We ran optB88-vdW//r2SCAN+rVV10 on the reaction [C2H3O2]* + Hf(NEtMe)4 → NEtMe* + [C2H3O2]Hf(NEtMe)3* (Hf(NEtMe)4 = tetrakis(ethylmethylamido)hafnium) at a full inhibitor layer of acetic acid (bound by AcOH → C2H3O2* + ½ H2; 7.6 per nm²), less one molecule per cell, on clean Ru(0001) (surface cell area 1.57 nm²) (remark: not checked against measurements; from a constrained structure, not a true saddle) and found that its transition-state energy (relative to the separated reactants) is 2.23 eV and its activation barrier (from the adsorbed state) is 3.17 eV.
We ran r2SCAN+rVV10 on the reaction [C5H7O2]* + Hf(NEtMe)4 → NEtMe* + [C5H7O2]Hf(NEtMe)3 (Hf(NEtMe)4 = tetrakis(ethylmethylamido)hafnium) at a full inhibitor layer of acetylacetone (enol) (bound by Hacac + NH2* → C5H7O2* + NH3; 3.4 per nm²) on a-Si3N4 slab terminated by NH2 (4.3 nm⁻²) and NH (4.3 nm⁻²) (surface cell area 1.16 nm²) (remark: not checked against measurements; from a constrained structure, not a true saddle; its edge-sharing tetrahedra may be unusually reactive; one patch of a glass that a learned potential made; other bonds change too; the slab has a lower form) and found that its transition-state energy (relative to the separated reactants) is 4.98 eV and its activation barrier (from the adsorbed state) is 5.88 eV.